First-principles data

- HfZrO4 (Pc), Cu on Hf's site, polar orthorhombic phase, Hf and Zr in alternate (001) planes, charge +2, spin 3/2, about C1 symmetry, nucleus: Hf with 7 O at 2.04 to 2.21 Å, 3.64 Å from the atom with the most spin: r²SCAN on HSE06 geometries (remark: hardly checked against measurements for such a metal; a lower, rearranged state exists; the isotropic part lacks core polarization) isotropic ¹⁷⁷Hf hyperfine coupling a -8.80 MHz, axial ¹⁷⁷Hf hyperfine coupling b (A∥ = a + 2b) 0.18 MHz
- gaseous Ru(CO)2, name: dicarbonylruthenium: binary-encounter-Bethe (BEB) theory on Hartree-Fock orbitals with an ωB97M-V threshold (remark: not checked against measurements; Hartree-Fock's electronic state may differ from DFT's) peak total electron-impact ionization cross section 11.6 Å², electron energy at the peak of the ionization cross section 84 eV
- 2H-WS2 (P63/mmc) with V on 4.17% of the W sites (7.7×10²⁰ cm⁻³), bulk layered crystal, periodic array of neutral dopants, at the undoped r2SCAN+rVV10 lattice, no spin-orbit coupling: r²SCAN on r²SCAN+rVV10 geometries (remark: the same calculation in HSE06 missed its lab check) theoretical change in the band gap (undoped host with as many holes in jellium) 0.009 eV, optical effective mass (undoped host with as many holes in jellium) 0.794 m_e, unscreened plasma energy (undoped host with as many holes in jellium) 1.15 eV
- aluminum antimonide (AlSb), zinc at an interstitial site: DFT-HSE06 distance from the Zn atom to its nearest neighbour, Sb (charge +2) 2.64 Å, distance from the Zn atom to its nearest neighbour, Al (charge 0) 2.69 Å
- the reaction CH3O* → CH3* + O* on Si-terminated PtSi(011) (axes b < a < c): harmonic transition-state theory on RPBE//rev-vdW-DF2 (remark: the surface itself rearranges) log10 of the backward rate constant in s⁻¹ (300 °C, per site at unit coverages) -10.7
- gallium nitride (GaN), manganese incorporated on the gallium sublattice, net spin 4 μB at charge 0 and 5 μB at charge -1: DFT-HSE06 (remark: such values missed their lab check) emission width at 0 K (electron capture at charge 0) 0.52 eV, emission width at 0 K (hole capture at charge -1) 0.45 eV
- a-Ga-Zn-O (cation ratio Ga:Zn = 1:1), Ga atom (neighbours O at 1.83, 1.86, 1.86 and 1.87 Å; nearest metal Zn at 2.90 Å; 2.58 Å from the defect) at interstitial H (charge 0; as H on metal; nearest metals Zn at 1.7 Å, Zn at 2.4 Å, Ga at 2.6 Å, Zn at 2.9 Å and Ga at 3.0 Å): DFT-r2SCAN (remark: a learned potential made the glass; this method's Ga and In couplings were 30 to 70% too small in two measured radicals; the isotropic part lacks core polarization; this form is never the stable one in HSE06) isotropic ⁶⁹Ga hyperfine coupling -20.1 MHz, principal ⁶⁹Ga hyperfine value (smallest in size) -19.7 MHz, principal ⁶⁹Ga hyperfine value (middle in size) -20.1 MHz, principal ⁶⁹Ga hyperfine value (largest in size) -20.4 MHz
- tetragonal P42/nmc Hf0.5Zr0.5O2 with Sr substituting 3.12% of the cation sites and charge-compensating vacancies on 1.56% of the O sites, clamped to the polar phase's (111) plane at +2% biaxial strain, in its own lowest orientation, one quasi-random Zr16Hf15SrO63 cell: DFT (LDA) (remark: not checked against measurements; the tetragonal cell is distorted, and is tetragonal only on average) mean optical permittivity 5.30